DFT results

[r²SCAN+SOC] Y₂Au₂Zn₃ (No. 12) (remark: doubtful: it includes the strain energy of another functional's geometry): E_f = -0.66 eV per atom
[DFT-r2SCAN] (112̄0) Mg₄IrRhGe₂ surface (No. 187), thickness t = 6.4 Å: surface formation energy = 1.26 J/m2
[DFT-PBEsol] Mg2Pd2Ga3, (001) film, about 12 Å thick (on the ordered crystal's own axes), with Al for the outermost Ga: density of states N(E) averaged over approximately E_F ± 0.2 eV = 0.347 states/eV per atom
[DD-r²SCANH] Cd₂HgS₂Se (No. 44), As_Se defect, 1/5 substitution (remark: doubtful): calculated largest eigenvalue gap in the neighborhood of the Fermi level = 0.664 eV, calculated gap between the highest occupied and lowest unoccupied levels = 0.664 eV
[PET-OMat-S (machine-learned potential)] Cd4HgS2Se3 (Cm), neutral Se vacancy (next to 3 Cd and 1 Hg), 30-atom cell, from the pure elements: defect formation enthalpy ΔH_f = 1.74 eV
[DFT-r2SCAN] MnPt₆Ni₅ (No. 10): net magnetization = 0.84 μB/atom
[r²SCAN+SOC] SrRh₂SiAs (No. 107): density of states N(E) averaged over approximately E_F ± 0.4 eV = 0.509 states/eV per atom
[DFT-PBEsol] MgTi₂O₄ (No. 160): density of states N(E) averaged over approximately E_F ± 0.4 eV = 0.437 states/eV per atom